Computed values

[optB86b-vdW+SOC] Cr2Pt6B (Fm-3m, no. 225) (remark: doubtful): average DOS within approximately ±0.2 eV of the Fermi level = 0.718 states/eV per atom
[SevenNet-0 (machine-learned potential)] GaAl6P4As3 (Imm2, no. 44), substitutional Si on the P site (site 2 of 2), sublattice concentration 1/8: ΔE_sub = 1.75 eV
[r²SCAN+D3(BJ)-ATM] LiAuH2 (11-20) (R-3m, no. 166), thickness t = 14.1 Å (remark: doubtful: the k-points may have missed a band edge, or a crossing of bands): calculated bandgap = 1.02 eV
[r²SCAN+SOC] NbRu2Al (Fm-3m), Sn substituting for Al, 1 in 8: ΔE_sub = 1.75 eV
[DFT-HSE06] Cs4ClI3 (Cmmm, no. 65): calculated max. energy gap near EF = 4.811 eV, calculated occupied-unoccupied gap = 4.811 eV
[DFT (LDA)] β-Nb2C: average DOS within approximately ±0.4 eV of the Fermi level = 0.504 states/eV per atom
[N12] BaSbGaS4 (P21/m, no. 11), substitutional Zn on the Ga site, sublattice concentration 1/4 (remark: doubtful: it includes the strain energy of another functional's geometry): ΔE_sub = 1.64 eV
[SevenNet-0 (machine-learned potential)] CdHg2Zn2Te5 (R3m, no. 160) (remark: without LO-TO splitting): highest phonon wavenumber at q = 0 (without LO–TO splitting) = 156 cm^-1
[HSEsol] Ag5F4Br (100) (I4/m, no. 87), thickness t = 3.9 Å (remark: doubtful: it includes the strain energy of another functional's geometry): surface formation energy = 0.33 J m⁻²
[DFT-r2SCAN] Li2TeI6, substitutional Se on the Te site in a sheet, sublattice concentration 1/7 (remark: doubtful: it includes the strain energy of another functional's geometry): ΔE_sub = 1.10 eV
[MACE-MPA-0 (machine-learned potential)] Sr2CaP4 (Fdd2, no. 43): bulk modulus B = 50 GPa
[GW (G0W0@r²SCAN)] cotunnite-type CaF2: calculated max. energy gap near EF = 11.19 eV, calculated occupied-unoccupied gap = 11.19 eV; vs experimental value: CaF2 (Fm-3m): band gap = 12.0 eV (approximate value)